## amorphous ZrSiO4, reaction Si-O + H2O → Si-OH + H-O of one molecule with one Si-O bond, at one 1.58 Å bond picked as typical, with the attacked Si bonded to 4 O, and the leaving O to 1 Si and 1 Zr at an angle of 140° to the bond
r²SCAN+rVV10 results
remark: not checked against measurements; a learned potential made the glass; other bonds change too; the search is unsure in glasses with a metal
energy of the molecule beside the bond before it reacts (relative to the free gas and the empty glass): -1.04 eV

## a-ZrO2, reaction Zr-O + H2O → Zr-OH + H-O of one molecule with one Zr-O bond, single reaction site picked for a low TS: breaking bond 2.01 Å, first shell of attacked Zr 7 O, first shell of leaving O 2 Zr, angle at leaving atom 150°
rev-vdW-DF2 on r²SCAN+rVV10 geometries results
remark: not checked against measurements; a learned potential made the glass; other bonds change too; the search is unsure in glasses with a metal
energy of the molecule beside the bond before it reacts (relative to the free gas and the empty glass): -0.36 eV

## a-SiBCN (8 at.% H, Si28B24N54C8H10 supercell), reaction Si-N + H2O → Si-OH + H-N of one molecule with one Si-N bond, cleavage of one 1.86 Å bond selected for a low-lying TS, attacked Si coordinated to 3 N and 1 C, departing N to 3 Si at 107° and 119° relative to the cleaved bond
PBE0-D3(BJ) on r²SCAN+rVV10 geometries results
remark: not checked against measurements; the glass is a bond-switching model; this glass's gap and easiest reactions may be those of defects
energy of the molecule beside the bond before it reacts (relative to the free gas and the empty glass): -0.82 eV

## Si32C16O48H32 model of organosilicate glass (SiCOH) in which one bridge in four is CH2, reaction Si-O + HF → Si-F + H-O of one molecule with one Si-O bond, site selected for a low-lying product state, Si–O distance 1.62 Å, first shell of 4 O for the attacked Si and 2 Si for the leaving O, Si–O–Si = 162°
r²SCAN on r²SCAN+rVV10 geometries results
remark: not checked against measurements; the glass is a bond-switching model
energy of the molecule beside the bond before it reacts (relative to the free gas and the empty glass): -0.28 eV

## OSG network (SiCOH) of composition Si22C22O33H66 with as many CH3 groups as silicon atoms, reaction Si-CH3 + H2O → Si-OH + CH4 of one molecule with one Si-CH3 bond, attack at the Si of one SiO3C1 unit, 1.84 Å bond picked for low saddle-point energy, leaving C attached to 3 H and 1 Si at 111°, 111° and 112° to this bond
r²SCAN+rVV10 results
remark: not checked against measurements; the glass is a bond-switching model
energy of the molecule beside the bond before it reacts (relative to the free gas and the empty glass): -0.45 eV

## Si27C18O45H54 model of organosilicate glass (SiCOH) with a methyl-to-silicon ratio of 2:3, reaction Si-CH3 + H2O → Si-OH + CH4 of one molecule with one Si-CH3 bond, one representative site, d(Si–C) = 1.84 Å, attacked Si bound to 3 O + 1 C, leaving C to 3 H + 1 Si, ∠Si–C–X = 110°, 111°, 111°
rev-vdW-DF2 on r²SCAN+rVV10 geometries results
remark: not checked against measurements; the glass is a bond-switching model
energy of the molecule beside the bond before it reacts (relative to the free gas and the empty glass): -0.35 eV

## amorphous Ta2O5, reaction Ta-O + HF → Ta-F + H-O of one molecule with one Ta-O bond, at one 1.84 Å bond picked as typical, with the attacked Ta bonded to 6 O, and the leaving O to 2 Ta at an angle of 145° to the bond
PBE0-D3(BJ) on r²SCAN+rVV10 geometries results
remark: not checked against measurements; a learned potential made the glass; the search is unsure in glasses with a metal
energy of the molecule beside the bond before it reacts (relative to the free gas and the empty glass): 0.04 eV

## borosilicate glass (Si30B8O72 model, Si:B = 15:4), reaction B-O + HF → B-F + H-O of one molecule with one B-O bond, one representative 1.36 Å B–O bond in a 145° B–O–Si linkage, with 3 O ligands on the attacked B and 1 B and 1 Si on the leaving O
r²SCAN+rVV10 results
remark: not checked against measurements; the glass is a bond-switching model
energy of the molecule beside the bond before it reacts (relative to the free gas and the empty glass): -0.48 eV

## hydrogenated amorphous silicon carbon nitride (SiCN:H) with 39 at.% H (model composition Si36N22C28H54), reaction Si-H + HF → Si-F + H2 of one molecule with one Si-H bond, one site selected for low TS energy, d(Si–H) = 1.5 Å, attacked Si with 1 H, 2 N and 1 C neighbors, leaving H with 1 Si
r²SCAN+rVV10 results
remark: not checked against measurements; the glass is a bond-switching model
energy of the molecule beside the bond before it reacts (relative to the free gas and the empty glass): -0.43 eV

## phosphosilicate glass (PSG) with P:Si = 1:8 (Si32P4O74 model), reaction P=O + NH3 → P(NH2)-OH of one molecule with one P=O bond, at a 1.46 Å bond chosen as representative, where the P under attack has four O neighbors at 1.46, 1.55, 1.57 and 1.58 Å and the O of the double bond is bonded to 1 P
PBE0-D3(BJ) on r²SCAN+rVV10 geometries results
remark: not checked against measurements; the glass is a bond-switching model; other bonds change too
energy of the molecule beside the bond before it reacts (relative to the free gas and the empty glass): -0.10 eV

## amorphous Si2N2O, reaction Si-N + NH3 → Si-NH2 + H-N of one molecule with one Si-N bond, at one 1.79 Å bond picked for a low transition state, with the attacked Si bonded to 4 N, and the leaving N to 3 Si at angles of 93° and 156° to the bond
r²SCAN+rVV10 results
remark: not checked against measurements; a learned potential made the glass
energy of the molecule beside the bond before it reacts (relative to the free gas and the empty glass): -0.41 eV

## a-Hf2Si2O5N2, reaction Hf-O + H2O → Hf-OH + H-O of one molecule with one Hf-O bond, attack at Hf bearing 6 O and 1 N, one 2.36 Å bond chosen as representative, leaving O attached to 3 Hf with its other bonds 91° and 124° from it
r²SCAN+rVV10 results
remark: not checked against measurements; a learned potential made the glass; the search is unsure in glasses with a metal
energy of the molecule beside the bond before it reacts (relative to the free gas and the empty glass): -0.35 eV